Simulation summary

## CuCdGaS3 (Cm), substitutional oxygen on the sulfur site (O_S) (next to 2 Cd, 1 Cu and 1 Ga), 1 in 18
r2SCAN results
lattice constant a: 12.79 Å
lattice constant b: 3.829 Å
lattice constant c: 5.520 Å
mean distance from the doped site to its 4 nearest neighbours: 2.341 Å
change in volume per atom: -1.254 %

## Fe4RhPd4 (I4/mmm)
r2SCAN results
lattice constant a: 7.862 Å
lattice constant c: 4.029 Å
density: 10.03 g/cm³
mean distance to the nearest neighbour: 2.596 Å
shortest distance between two atoms: 2.593 Å

## Ti2NbAl3 (Cmmm)
r2SCAN results
lattice constant a: 3.978 Å
lattice constant b: 11.94 Å
lattice constant c: 4.092 Å

## Ba6S5Te (C2/m)
r2SCAN results
lattice constant a: 8.010 Å
lattice constant b: 13.87 Å
lattice constant c: 7.999 Å